Computed values

Q: What does DFT (r2SCAN) give for LiBeN [P21/c]?
A: The ΔHf is -1.00 eV per atom.